First-principles data

Ca<sub>3</sub>Pd<sub>4</sub>Sn<sub>2</sub> (No. 12) was studied in r2SCAN, where its nearest neighbours (Pd–Sn) equals 2.68 Å and its nearest neighbours (Ca–Pd) equals 2.98 Å. Within r2SCAN, ScZrRhCu (No. 216) is found to have a nearest neighbours (Sc–Cu) of 2.82 Å, a nearest neighbours (Sc–Rh) of 2.82 Å and a nearest neighbours (Zr–Rh) of 2.82 Å. Within r2SCAN+rVV10, Cs3KPo2 (P-4m2) is found to have a nearest neighbours (Cs–Po) of 3.79 Å and a nearest neighbours (K–Po) of 3.79 Å. Within r2SCAN+U, Ca<sub>2</sub>MnAl<sub>2</sub>Si<sub>4</sub>BO<sub>16</sub> (No. 2) is found to have a nearest neighbours (B–O) of 1.43 Å, a nearest neighbours (Si–O) of 1.59 Å, a nearest neighbours (Al–O) of 1.84 Å, a nearest neighbours (Mn–O) of 2.03 Å and a nearest neighbours (Ca–O) of 2.26 Å. MnRuIr<sub>4</sub> (No. 47) was studied in r2SCAN, where its nearest neighbours (Ir–Ir) equals 2.66 Å, its nearest neighbours (Mn–Ir) equals 2.68 Å and its nearest neighbours (Ru–Ir) equals 2.69 Å. Sr<sub>2</sub>MnGaS<sub>5</sub> (No. 1) was studied in r2SCAN, where its nearest neighbours (Ga–S) equals 2.21 Å, its nearest neighbours (Mn–S) equals 2.34 Å and its nearest neighbours (Sr–S) equals 2.94 Å. Within r2SCAN+rVV10, Rb<sub>3</sub>K<sub>3</sub>MgI<sub>8</sub> (No. 166) is found to have a nearest neighbours (Mg–I) of 2.99 Å, a nearest neighbours (K–I) of 3.47 Å and a nearest neighbours (Rb–I) of 3.59 Å. ZrNi4Sn (F-43m) was studied in r2SCAN, where its nearest neighbours (Ni–Ni) equals 2.43 Å, its nearest neighbours (Ni–Sn) equals 2.85 Å and its nearest neighbours (Zr–Ni) equals 2.85 Å. Cs<sub>4</sub>Y<sub>3</sub>ScTe<sub>8</sub> (No. 166) was studied in r2SCAN+rVV10, where its nearest neighbours (Sc–Te) equals 3.00 Å, its nearest neighbours (Y–Te) equals 3.09 Å and its nearest neighbours (Cs–Te) equals 3.74 Å. MnPt5 (P-62m) was studied in r2SCAN, where its nearest neighbours (Pt–Pt) equals 2.76 Å and its nearest neighbours (Mn–Pt) equals 2.77 Å. Ca<sub>2</sub>La<sub>2</sub>Ir (No. 123) was studied in r2SCAN, where its nearest neighbours (La–Ir) equals 2.81 Å, its nearest neighbours (Ca–Ir) equals 2.94 Å and its nearest neighbours (Ca–Ca) equals 3.97 Å. Sr<sub>2</sub>SiSe<sub>4</sub> (No. 62) was studied in r2SCAN+rVV10, where its nearest neighbours (Si–Se) equals 2.26 Å and its nearest neighbours (Sr–Se) equals 3.02 Å.